Computed values

Crystal  Space group  Method  Heat of formation [eV per atom]
ordered Sn0.5Si0.5O2  C2221, no. 20  r2SCAN  -2.21
Ca2MnNi2 intermetallic  C2/m, no. 12  PET-OMat-S (machine-learned potential)  -0.06
TlSiO3  P-31m, no. 162  HSE06  -1.43
AlSi5Mo2Ru4  I4/mmm  r2SCAN  -0.50
TiSiO4  I-4m2  HSE06  -2.95
TaV3Pt4Al4  P-43m  BEEF-vdW  -0.48
AgAlSe2  P42/m  TPSS  -0.57
cadmium mercury zinc oxide (CdHgZn2O4)  R3m, no. 160  LDA  -1.21
Sc4As3N  Pm-3m, no. 221  PET-OMAD-S (machine-learned potential)  -1.24
scandium boride (Sc3B4)  Immm, no. 71  PET-OMAD-S (machine-learned potential)  -0.69
Hf3CN2  I4/mmm, no. 139  r2SCAN  -1.78
TiRuCuSn intermetallic  I-4m2, no. 119  PBEsol  -0.27